- Cs4 Sn1 Te4 [I-42m, #121], temperature: 300, carriers: electrons, doping: 19: strained cells' stresses (r2SCAN+rVV10) P-wave modulus (AMSET input) 19 GPa